r2SCAN+DMFT at 600 K with a fixed double counting, paramagnetic predicts that Fe4Al3Si (I4/mmm, #139) (double counting: fixed, bands: r2scan, kelvin: 600) has an E_g (DMFT, paramagnetic) of 0.0 eV, a maximum persistent local magnetic moment along one axis in the paramagnetic state (DMFT) of 0.35 μ_B and a largest unscreened (instantaneous) local moment along one axis within DMFT of 1.63 μ_B.
r2SCAN+DMFT at 600 K with a fixed double counting, paramagnetic predicts that Ti3Mo2Si3 (Amm2, #38) has an E_g (DMFT, paramagnetic) of 0.0 eV, a ratio of the DMFT effective mass to the band mass of 1.16, a Sommerfeld parameter γ per f.u. in dynamical mean-field theory (DMFT) of 18.4 mJ/(mol K²), a largest unscreened (instantaneous) local moment along one axis within DMFT of 1.76 μ_B and a maximum persistent local magnetic moment along one axis in the paramagnetic state (DMFT) of 0.18 μ_B.
PBEsol+DMFT at 600 K with a fixed double counting, paramagnetic gives NiCrTiS4 (Imma) an E_g (DMFT, paramagnetic) of 0.0 eV, a largest unscreened (instantaneous) local moment along one axis within DMFT of 3.27 μ_B and a maximum persistent local magnetic moment along one axis in the paramagnetic state (DMFT) of 3.01 μ_B.
r2SCAN+DMFT at 600 K with a fixed double counting, paramagnetic predicts that LaMo2Si2C (P4/mmm, #123) has an E_g (DMFT, paramagnetic) of 0.0 eV and a ratio of the DMFT effective mass to the band mass of 1.10.
r2SCAN+DMFT at 600 K with a fixed double counting, paramagnetic predicts that YCo2Ga3 (Cmcm, #63) has an E_g (DMFT, paramagnetic) of 0.0 eV, a ratio of the DMFT effective mass to the band mass of 1.29, a Sommerfeld parameter γ per f.u. in dynamical mean-field theory (DMFT) of 10.5 mJ/(mol K²), a largest unscreened (instantaneous) local moment along one axis within DMFT of 1.40 μ_B and a maximum persistent local magnetic moment along one axis in the paramagnetic state (DMFT) of 0.16 μ_B.
PBEsol+DMFT at 600 K with J = 0 eV and a fixed double counting, paramagnetic gives Ti4TaRe (C2/m, #12) (j: 0.0, double counting: fixed, bands: pbesol, kelvin: 600) an E_g (DMFT, paramagnetic) of 0.0 eV, a ratio of the DMFT effective mass to the band mass of 1.10, a Sommerfeld parameter γ per f.u. in dynamical mean-field theory (DMFT) of 16.2 mJ/(mol K²), a maximum persistent local magnetic moment along one axis in the paramagnetic state (DMFT) of 0.10 μ_B and a largest unscreened (instantaneous) local moment along one axis within DMFT of 1.49 μ_B.
PBEsol+DMFT at 600 K with a fixed double counting, paramagnetic gives HfTa3C4 (Pm-3m) an E_g (DMFT, paramagnetic) of 0.0 eV, a ratio of the DMFT effective mass to the band mass of 1.00, a Sommerfeld parameter γ per f.u. in dynamical mean-field theory (DMFT) of 5.6 mJ/(mol K²), an equal-time local moment from DMFT of 1.617 μ_B and a long-lived local magnetic moment (DMFT) of 0.10 μ_B.
PBEsol+DMFT at 600 K with a fixed double counting, paramagnetic predicts that V3Se2 (I4/mmm) has an E_g (DMFT, paramagnetic) of 0.0 eV, a ratio of the DMFT effective mass to the band mass of 1.37, a Sommerfeld parameter γ per f.u. in dynamical mean-field theory (DMFT) of 10.9 mJ/(mol K²), an equal-time local moment from DMFT of 1.934 μ_B and a long-lived local magnetic moment (DMFT) of 0.32 μ_B.
r2SCAN+DMFT at 600 K with a fixed double counting, paramagnetic predicts that Mn2Co3Al (P-3m1, #164) (double counting: fixed, bands: r2scan, kelvin: 600) has an E_g (DMFT, paramagnetic) of 0.0 eV, a maximum persistent local magnetic moment along one axis in the paramagnetic state (DMFT) of 3.16 μ_B and a largest unscreened (instantaneous) local moment along one axis within DMFT of 3.41 μ_B.
PBEsol+DMFT at 600 K with a fixed double counting, paramagnetic gives Hf2Ta2C3 (C2/m) an E_g (DMFT, paramagnetic) of 0.0 eV, a ratio of the DMFT effective mass to the band mass of 1.04, a Sommerfeld parameter γ per f.u. in dynamical mean-field theory (DMFT) of 5.2 mJ/(mol K²), a largest unscreened (instantaneous) local moment along one axis within DMFT of 1.63 μ_B and a maximum persistent local magnetic moment along one axis in the paramagnetic state (DMFT) of 0.01 μ_B.
r2SCAN+DMFT at 600 K with a fixed double counting, paramagnetic predicts that Heusler Co2TaGa has an E_g (DMFT, paramagnetic) of 0.0 eV and a largest unscreened (instantaneous) local moment along one axis within DMFT of 1.42 μ_B.
r2SCAN+DMFT at 600 K with a fixed double counting, paramagnetic gives MnIr5 (C2/m, #12) (double counting: fixed, bands: r2scan, kelvin: 600) an E_g (DMFT, paramagnetic) of 0.0 eV, a maximum persistent local magnetic moment along one axis in the paramagnetic state (DMFT) of 1.73 μ_B and a largest unscreened (instantaneous) local moment along one axis within DMFT of 2.61 μ_B.
r2SCAN+DMFT at 600 K with U = 8.9 eV, paramagnetic gives SrV2O5 (Pmmn, #59) (u: 8.9, double counting: following, bands: r2scan, kelvin: 600) an E_g (DMFT, paramagnetic) of 1.41 eV, a maximum persistent local magnetic moment along one axis in the paramagnetic state (DMFT) of 1.00 μ_B and a largest unscreened (instantaneous) local moment along one axis within DMFT of 1.54 μ_B.
r2SCAN+DMFT at 600 K with a fixed double counting, paramagnetic gives L10 manganese aluminum (double counting: fixed, bands: r2scan, kelvin: 600) an E_g (DMFT, paramagnetic) of 0.0 eV, a maximum persistent local magnetic moment along one axis in the paramagnetic state (DMFT) of 2.36 μ_B and a largest unscreened (instantaneous) local moment along one axis within DMFT of 2.82 μ_B.
r2SCAN+DMFT at 600 K with a fixed double counting, paramagnetic gives Ti3V2Ge3 (P63/mcm, #193) (double counting: fixed, kelvin: 600) an E_g (DMFT, paramagnetic) of 0.0 eV, a ratio of the DMFT effective mass to the band mass of 1.25, a Sommerfeld parameter γ per f.u. in dynamical mean-field theory (DMFT) of 18.6 mJ/(mol K²), a maximum persistent local magnetic moment along one axis in the paramagnetic state (DMFT) of 0.22 μ_B and a largest unscreened (instantaneous) local moment along one axis within DMFT of 1.82 μ_B.
r2SCAN+DMFT at 600 K, paramagnetic gives TmCoI (P-3m1, #164) (double counting: following, kelvin: 600) (remark: 4f levels left out) an E_g (DMFT, paramagnetic) of 0.0 eV.
r2SCAN+DMFT at 600 K with a fixed double counting, paramagnetic predicts that Fe5Al4 (I4/mmm, #139) has an E_g (DMFT, paramagnetic) of 0.0 eV, a largest unscreened (instantaneous) local moment along one axis within DMFT of 2.31 μ_B and a long-lived local magnetic moment (DMFT) of 1.78 μ_B.
PBEsol+DMFT at 600 K with a fixed double counting, paramagnetic gives Fe7Ni5 (P4/mmm, #123) (double counting: fixed, bands: pbesol, kelvin: 600) an E_g (DMFT, paramagnetic) of 0.0 eV, a maximum persistent local magnetic moment along one axis in the paramagnetic state (DMFT) of 2.15 μ_B and a largest unscreened (instantaneous) local moment along one axis within DMFT of 2.54 μ_B.
r2SCAN+DMFT at 600 K with a fixed double counting, paramagnetic predicts that TiNb2C2 (C2/c, #15) has an E_g (DMFT, paramagnetic) of 0.0 eV, a ratio of the DMFT effective mass to the band mass of 1.10, a Sommerfeld parameter γ per f.u. in dynamical mean-field theory (DMFT) of 8.8 mJ/(mol K²), a largest unscreened (instantaneous) local moment along one axis within DMFT of 1.69 μ_B and a maximum persistent local magnetic moment along one axis in the paramagnetic state (DMFT) of 0.10 μ_B.
PBEsol+DMFT at 600 K with a fixed double counting, paramagnetic predicts that Ca4Ti4O11 (P1, #1) (double counting: fixed, bands: pbesol, kelvin: 600) has an E_g (DMFT, paramagnetic) of 0.0 eV, a ratio of the DMFT effective mass to the band mass of 1.39, a Sommerfeld parameter γ per f.u. in dynamical mean-field theory (DMFT) of 44.4 mJ/(mol K²), a maximum persistent local magnetic moment along one axis in the paramagnetic state (DMFT) of 0.29 μ_B and a largest unscreened (instantaneous) local moment along one axis within DMFT of 1.319 μ_B.
r2SCAN+DMFT at 600 K with a fixed double counting, paramagnetic gives Fe9Co7 (Pm-3m, #221) an E_g (DMFT, paramagnetic) of 0.0 eV, a largest unscreened (instantaneous) local moment along one axis within DMFT of 2.61 μ_B and a maximum persistent local magnetic moment along one axis in the paramagnetic state (DMFT) of 2.31 μ_B.
PBEsol+DMFT at 600 K with a fixed double counting, paramagnetic gives DyV2Ga4 (I4/mmm, #139) (remark: 4f levels left out; 4f moments left out) an E_g (DMFT, paramagnetic) of 0.0 eV, a ratio of the DMFT effective mass to the band mass of 1.42, a Sommerfeld parameter γ per f.u. in dynamical mean-field theory (DMFT) of 13.6 mJ/(mol K²), a largest unscreened (instantaneous) local moment along one axis within DMFT of 1.98 μ_B and a maximum persistent local magnetic moment along one axis in the paramagnetic state (DMFT) of 0.45 μ_B.
PBEsol+DMFT at 600 K with a fixed double counting, paramagnetic gives Zr3Cr2Ga6 (Pmmn) an E_g (DMFT, paramagnetic) of 0.0 eV, an equal-time local moment from DMFT of 3.612 μ_B and a long-lived local magnetic moment (DMFT) of 3.29 μ_B.
r2SCAN+DMFT at 600 K with a fixed double counting, paramagnetic gives YCoGa3Ge (I4/mmm, #139) (double counting: fixed, bands: r2scan, kelvin: 600) an E_g (DMFT, paramagnetic) of 0.0 eV, a long-lived local magnetic moment (DMFT) of 0.47 μ_B and an equal-time local moment from DMFT of 1.396 μ_B.
PBEsol+DMFT at 600 K with a fixed double counting, paramagnetic predicts that LuFe4B (P6/mmm) has an E_g (DMFT, paramagnetic) of 0.0 eV, a ratio of the DMFT effective mass to the band mass of 3.02, a Sommerfeld parameter γ per f.u. in dynamical mean-field theory (DMFT) of 141.4 mJ/(mol K²), a largest unscreened (instantaneous) local moment along one axis within DMFT of 2.28 μ_B and a maximum persistent local magnetic moment along one axis in the paramagnetic state (DMFT) of 1.61 μ_B.
r2SCAN+DMFT at 600 K with a fixed double counting, paramagnetic gives Ti2NbSi (Cmcm) an E_g (DMFT, paramagnetic) of 0.0 eV, a ratio of the DMFT effective mass to the band mass of 1.20, a largest unscreened (instantaneous) local moment along one axis within DMFT of 1.72 μ_B and a maximum persistent local magnetic moment along one axis in the paramagnetic state (DMFT) of 0.10 μ_B.
r2SCAN+DMFT at 600 K with a fixed double counting, paramagnetic gives Ca3Ru2O7 (bilayer calcium ruthenate) (Cmc21, #36) (double counting: fixed, bands: r2scan, kelvin: 600) an E_g (DMFT, paramagnetic) of 0.0 eV.
PBEsol+DMFT at 600 K with a fixed double counting, paramagnetic gives Pr4CoSn8 (Pmm2, #25) (remark: 4f levels left out; 4f moments left out) an E_g (DMFT, paramagnetic) of 0.0 eV, a ratio of the DMFT effective mass to the band mass of 1.17, a Sommerfeld parameter γ per f.u. in dynamical mean-field theory (DMFT) of 18.4 mJ/(mol K²), an equal-time local moment from DMFT of 1.427 μ_B and a long-lived local magnetic moment (DMFT) of 0.35 μ_B.
PBEsol+DMFT at 600 K with a fixed double counting, paramagnetic gives gamma2-Mn5Al8 (R3m) an E_g (DMFT, paramagnetic) of 0.0 eV, an equal-time local moment from DMFT of 2.87 μ_B and a long-lived local magnetic moment (DMFT) of 2.31 μ_B.
r2SCAN+DMFT at 600 K with a fixed double counting, paramagnetic gives orthorhombic dinickel germanide an E_g (DMFT, paramagnetic) of 0.0 eV, a ratio of the DMFT effective mass to the band mass of 1.29, a Sommerfeld parameter γ per f.u. in dynamical mean-field theory (DMFT) of 4.2 mJ/(mol K²), an equal-time local moment from DMFT of 0.971 μ_B and a long-lived local magnetic moment (DMFT) of 0.05 μ_B.
r2SCAN+DMFT at 600 K with a fixed double counting, paramagnetic gives kagome Fe3Sn2 an E_g (DMFT, paramagnetic) of 0.0 eV, a largest unscreened (instantaneous) local moment along one axis within DMFT of 2.26 μ_B and a long-lived local magnetic moment (DMFT) of 1.64 μ_B.
PBEsol+DMFT at 600 K with a fixed double counting, paramagnetic predicts that Th3CoSi2 (Pnma, #62) has an E_g (DMFT, paramagnetic) of 0.0 eV, a ratio of the DMFT effective mass to the band mass of 1.09, a Sommerfeld parameter γ per f.u. in dynamical mean-field theory (DMFT) of 16.4 mJ/(mol K²), an equal-time local moment from DMFT of 1.452 μ_B and a long-lived local magnetic moment (DMFT) of 0.17 μ_B.